DFT results

RbAg (space group Fm-3m) | r²SCAN+rVV10 | ΔEf: 0.29 eV per atom
potassium cobalt oxide (K2CoO3) (space group Cmcm) | r²SCAN+U+rVV10 | ΔEf: -1.37 eV per atom